Calculated properties

PBEsol run on CoNi₆ (C2/m), (100) slab, thickness t = 5.0 Å finished: average distance from each atom to its closest neighbor = 2.383 Å, z_max − z_min of the slab's atomic positions = 4.036 Å, smallest interatomic separation = 2.360 Å